First-principles data

We ran transition-state theory on r2SCAN+rVV10 on the reaction Zr-O + HBr → Zr-Br + H-O of one molecule with one Zr-O bond in amorphous Zr2Al2O7 (at one 2.19 Å bond picked as typical, with the attacked Zr bonded to 7 O, and the leaving O to 1 Al and 3 Zr at angles of 101°, 105° and 114° to the bond) (remark: not checked against measurements; a learned potential made the glass; other bonds change too; the search is unsure in glasses with a metal; the highest of 2 saddles; the attacked bond doesn't fully break; no tunnelling or back reaction) and found that its log10 of the rate constant in s⁻¹ (once the molecule is beside the bond, 400 °C) is 11.5, its log10 of the rate per bond in s⁻¹ (in equilibrium with the gas at 1 bar, 400 °C) is -28.1, its log10 of the rate constant in s⁻¹ (once the molecule is beside the bond, 900 °C) is 12.2 and its log10 of the rate per bond in s⁻¹ (in equilibrium with the gas at 1 bar, 900 °C) is -14.1.

When the recoil ejection of AlCl from the surface of initially clean Al(111) surface with Cl at a coverage of 7.3 × 10¹⁴ cm⁻² (kick along the outward normal to the group fragment of 1 Al and 1 Cl as a whole with ligands that it shared with its neighbours, which has 8 Al-Al and 1 Cl-Al bonds to the surface and whose Al lies 5.72 Å below the highest atom, 0.83 nm² cell at 0 K) is calculated with r2SCAN, the mean length of its Al-Al bonds to the surface (before the kick) is 2.83 Å, the length of its Cl-Al bond to the surface (before the kick) is 2.35 Å, the Al-Cl bond length within the group (before the kick) is 2.36 Å, the total Bader charge of the group (before the kick) is -0.47 e, the Bader charge of the kicked Al (before the kick) is 0.41 e and the mean Bader charge of the Al bonded to it (before the kick) is 0.10 e.

When vanadium on Ti's site in free-standing monolayer TiS3 is calculated with r2SCAN+rVV10, the most stable charge with Fermi level in mid gap is 0.00 e.

When one additional B atom incorporated in an amorphous Ta<sub>4</sub>N<sub>5</sub> matrix (in one cell, at the highest saddle of the easiest endless path, with nearby atoms N 1.43, Ta 2.16, Ta 2.28, Ta 2.52, Ta 2.64 Å away, without zero-point energy) is calculated with RPBE on rescaled r2SCAN geometries (remark: not checked against measurements; for H in metallic glasses such barriers are mostly above the measured ones; a learned potential made the glass), the activation energy of permeation (per atom, from α-rhombohedral B) is 2.36 eV and the activation energy of diffusion is 2.93 eV.

When Al-site C neighboring Al-site Zn in α-Al<sub>2</sub>O<sub>3</sub> (R-3c) (charge +3, spin 3/2, about C3 symmetry, nucleus: O with 4 Al at 1.83 to 2.04 Å, 2.72 Å from the atom with the most spin, mean of 3 alike) is calculated with PBEsol on HSE06 geometries (remark: a state with opposed spins is lower; the ground state is unsure), the isotropic ¹⁷O hyperfine coupling a is -0.81 MHz, the axial ¹⁷O hyperfine coupling b (A∥ = a + 2b) is -2.48 MHz, the quadrupole coupling eQVzz/h of ¹⁷O is 1.33 MHz and the net spin on the atom (in its Voronoi cell) is 0.050 electrons.

We ran PBEsol on HSE06 geometries on C on N's site next to Si on N's site in beta-Si3N4 (P63/m) (charge +1, spin 1/2, on the N site with 3 Si at a mean 1.73 Å and the N site with 3 Si at a mean 1.73 Å, about C1 symmetry, nucleus: Si with 3 N at 1.73 to 1.76 Å and 1 C at 1.86 Å, 2.88 Å from the atom with the most spin) (remark: this charge is never the stable one; the isotropic part lacks core polarization) and found that its isotropic ²⁹Si hyperfine coupling a is -24.6 MHz and its axial ²⁹Si hyperfine coupling b (A∥ = a + 2b) is -1.46 MHz.

When Zr-site La neighboring Hf-site Y in ordered Hf<sub>0.5</sub>Zr<sub>0.5</sub>O<sub>2</sub> (Pc) (polar orthorhombic phase, Hf and Zr in alternate (001) planes, charge -1, spin 1/2, about C1 symmetry, nucleus: Zr with 7 O at 2.03 to 2.31 Å, 2.13 Å from the atom with the most spin) is calculated with DD-PBE0 on HSE06 geometries (remark: this charge is never the stable one; the isotropic part lacks core polarization), the axial ⁹¹Zr hyperfine coupling b (A∥ = a + 2b) is -1.00 MHz.

We ran rev-vdW-DF2 with spin-orbit coupling on a bilayer of GaSe-type Ga2SeTe (Te-Ga-Ga-Se from the bottom) on ZrSe2 in AbC AbbA stacking (stacking notation starts at the bottom, capitals mark anions, common in-plane lattice imposed on the layers) (remark: not checked against measurements; rough, as the gap is nearly or fully closed; a negative gap means that bands overlap) and found that its theoretical band gap is -0.3 eV.

When the aqueous half-reaction [Ni(H2O2)(O2)(H2O)4]⁺ + e⁻ ⇌ [Ni(HO2)2(H2O)4] (ligand, in any protonation state: peroxide) is calculated with ωB97M-V/C-PCM//B3LYP-D4 with no outer waters and a literature proton hydration energy (remark: the same calculation in ωB97M-V/SMD missed its lab check; a ligand is largely a radical, so the oxidation state is only formal), the standard reduction potential vs SHE is 0.34 V.

When Co on Zn's site in wurtzite ZnO (P63mc) (net spin 4 μB at charge +1 and 3 μB at charge 0) is calculated with r2SCAN + one-dimensional multiphonon theory with HSE06 coupling (remark: other routes probably dominate; depends on where the coupling is taken; such values missed their lab check badly, and real capture can be far faster), the direct multiphonon capture cross-section at 300 K (electron capture at charge +1) is 1.7e-17 cm².

We ran r2SCAN molecular dynamics on the recoil ejection of F from the surface of Si(110), with one H on each top Si atom, then modified (H replaced by F: 7.2 per nm²) (kick along the outward normal to the F atom, which has 1 F-Si bond to the surface and lies 0.03 Å below the highest atom, 1.25 nm² cell at 0 K, one trajectory after a recoil of 7.181 eV) and found that its force pulling the F back (at 6.55 fs) is 3.93 eV/Å, its force pulling the F back (at 14.22 fs) is 3.24 eV/Å, its force pulling the F back (at 23.14 fs) is 2.53 eV/Å, its force pulling the F back (at 33.64 fs) is 1.44 eV/Å, its force pulling the F back (at 48.64 fs) is 0.78 eV/Å and its force pulling the F back (at 66.64 fs) is 0.34 eV/Å.

When Ruddlesden-Popper Sr4Hf3O10 ((001) film at +2% biaxial strain, space group P21/c, the ideal Ruddlesden-Popper cell's axes a ≤ b, single domain at 0 K and fixed strain) is calculated with LDA (remark: not checked against measurements; the Ruddlesden-Popper cell can't hold tilts that may lower it), the lowest principal static permittivity is 17.8, the middle principal static permittivity is 27.5 and the highest principal static permittivity is 46.1.

When O-site S neighboring Hf-site Y in monoclinic HfO<sub>2</sub> (charge 0, spin 1/2, on the O site with 3 Hf at a mean 2.08 Å, about C1 symmetry, nucleus: Hf with 6 O at 2.07 to 2.19 Å and 1 S at 2.46 Å, 2.46 Å from the atom with the most spin) is calculated with DD-PBE0 on HSE06 geometries (remark: this charge is never the stable one), the net spin on the atom (in its Voronoi cell) is -0.001 electrons.

When the reaction O-SiH3* + MeNH2 → O-SiH2(NHMe)* + H2 (co-reactant's ligand exchange; following O-H* + SiH3(NiPr2) → O-SiH3* + HNiPr2; the grafted Si is bonded to one O of the surface) on hydroxylated α-cristobalite SiO<sub>2</sub>(101) (single silanols, 4.9 OH/nm²) (computational cell spanning 1.63 nm^2) is calculated with transition-state theory on RPBE//r2SCAN+rVV10 (remark: r2SCAN+rVV10 missed its lab check on barriers; a higher saddle may lie on the way), the log10 of the rate of crossing the barrier in s⁻¹ (from the gas at 1 Torr, per free site, 100 °C) is -13.3, the log10 of the rate of crossing the barrier in s⁻¹ (from the gas at 1 Torr, per free site, 200 °C) is -10.6, the log10 of the rate of crossing the barrier in s⁻¹ (from the gas at 1 Torr, per free site, 300 °C) is -8.9, the log10 of the rate of crossing the barrier in s⁻¹ (from the gas at 1 Torr, per free site, 400 °C) is -7.7, the log10 of the rate constant of crossing the barrier in s⁻¹ (from the adsorbed state, 100 °C) is -6.0 and the log10 of the rate constant of crossing the barrier in s⁻¹ (from the adsorbed state, 200 °C) is -2.6.

We ran PBEsol ΔSCF on r2SCAN+rVV10 geometries on a surface Al atom (bonded to 3 N, and to C of the adsorbate; level with the adsorbate-free surface's top heavy atom) beside intact adsorbed GaEt3 on bare AlN (10-10) substrate (1.08 nm⁻² coverage) (remark: its lab check passed, but had no case like this; at best metastable, as a reacted form is lower) and found that its core-level Al 2p3/2 binding-energy shift (relative to the substrate's own line) is 0.54 eV.

We ran harmonic transition-state theory on rev-vdW-DF2 on the elementary step Si<sub>3</sub>H<sub>8</sub>* → SiH<sub>3</sub>SiH<sub>2</sub>* + SiH<sub>3</sub>* on CoSi(100) (Co/Si termination) precovered with 8.5 Cl per nm² (periodic surface cell of 1.17 square nanometres) (remark: this method missed its lab check on clean surfaces' barriers; the surface itself rearranges; it may split as it lands; no saddle, and the path may rise further) and found that its log10 of the forward rate constant in s⁻¹ (200 °C) is -14.8, its log10 of the forward rate constant in s⁻¹ (300 °C) is -9.8 and its log10 of the forward rate constant in s⁻¹ (400 °C) is -6.2.

When a Ga atom (bonded to 4 O at 1.83 to 2.02 Å) in amorphous indium gallium zinc oxide with an atomic ratio of In:Ga:Zn = 1:3:2 (quenched sample no. 8, free of defects) is calculated with HSE06 on r2SCAN geometries (remark: such values missed their lab check; a learned potential made the glass), the quadrupole coupling C_Q of ⁷¹Ga is -23.2 MHz.

We ran HSE06 on Si on the C site in beta-SiC (3C polytype, charge +1, spin 1/2, about Cs symmetry, nucleus: C with 4 Si at 1.85 to 1.90 Å, 3.18 Å from the atom with the most spin) and found that its principal ¹³C hyperfine value (smallest in size) is 2.57 MHz, its principal ¹³C hyperfine value (middle in size) is 2.97 MHz, its principal ¹³C hyperfine value (largest in size) is 22.8 MHz and its core-polarization part of the isotropic ¹³C hyperfine coupling is -7.33 MHz.

We ran PBE0-D3(BJ) on r2SCAN+rVV10 geometries on one NH3 molecule in vitreous GeSe<sub>2</sub> (one amorphous cell, at the diffusion path's bottleneck, nearest atom 2.56 Å from its center in the gas-free matrix, minimum penetrant–matrix distance H–Se 2.45 Å) (remark: not checked against measurements; a learned potential made the glass; a lower path may be missing) and found that its barrier to permeation (highest point of the easiest path through the glass, relative to the free gas) is 0.17 eV and its barrier to diffusion (highest point of the easiest path through the glass, relative to the lowest site) is 0.89 eV.

When Si–C bond cleavage in the low-k organosilicate cluster model Si(OSiH<sub>3</sub>)<sub>2</sub>(OH)–CH<sub>3</sub> by F⁻ with NH<sub>4</sub>⁺ in aqueous solution (3 additional explicit water molecules, 1 M preassociated etchant, direct pathway without adduct formation) is calculated with LC-ωPBE-D3(BJ)/SMD//B3LYP-D4 (remark: this method missed its lab check), the Gibbs energy of the reactant complex relative to the separated reactants (25 °C) is 20.1 kJ/mol, the Gibbs energy of the transition state relative to the separated reactants (Si-F forms, Si-C breaks and H transfer, 25 °C) is 185.3 kJ/mol and the Gibbs energy of the product complex relative to the separated reactants (25 °C) is -53.2 kJ/mol.

We ran PBEsol on La at the Σ5 (310)[001] symmetric tilt grain boundary in fcc Cu (one solute atom per 0.81 nm²) (remark: only its sign in r2SCAN was checked against measurements) and found that its Rice-Wang change in the work of separation per solute atom (negative if embrittling) (solute at its most stable site on either fracture surface) is -0.85 eV.

We ran DLPNO-CCSD(T)/CBS//B3LYP-D4 plus ωB97M-V/SMD solvation with no outer waters on the aqueous equilibrium [TeO(OH)<sub>5</sub>]⁻ + C<sub>4</sub>H<sub>6</sub>O<sub>6</sub> ⇌ [Te(C<sub>4</sub>H<sub>3</sub>O<sub>6</sub>)(OH)<sub>4</sub>]⁻ + 2 H<sub>2</sub>O (ligand, in any protonation state: L-tartrate) (remark: not checked against measurements, and ωB97M-V/SMD's mean absolute error on binding constants is 9.3 log units) and found that its log10 of the equilibrium constant at 25 °C is 9.3.

We ran PBEsol on cobalt volume diffusion in crystalline fcc rhodium (remark: the same calculation in r2SCAN missed its lab check) and found that its energy of the substitutional Co above the most stable state of Co there is 0.00 eV and its energy of the pair of substitutional Co and a vacancy on Rh sites above the most stable state of Co there is 2.05 eV.

When the reaction [Pd(CH<sub>3</sub>N<sub>5</sub>)(OH)(H<sub>2</sub>O)<sub>2</sub>]⁺(aq) ⇌ [Pd(CH<sub>2</sub>N<sub>5</sub>)(OH)(H<sub>2</sub>O)<sub>2</sub>](aq) + H⁺(aq) (ligand, in any protonation state: 5-aminotetrazolate) is calculated with r2SCAN-D4/SMD//B3LYP-D4 with no outer waters and a literature proton hydration energy (remark: the same calculation in ωB97M-V/SMD missed its lab check; the method's mean absolute error on like measurements is 4.0 log units), the pKa at 25 °C is 3.4.